Simulation summary

| Formula | Symmetry | Case | Method | pFET subthreshold swing [mV per decade] | PMOS DIBL [mV/V] | Hole mobility along the channel [cm²/(V s)] | Hole–polar-phonon scattering rate in the channel [per ps] |
|---|---|---|---|---|---|---|---|
| InS | P2/m | carriers: holes, level: amset-hse06, length: 16, thickness: 5, oxide: 1, gates: 2, supply: 0.7, off: -8 | HSE06 | 69 | 46 | 55.6 | 66.0 |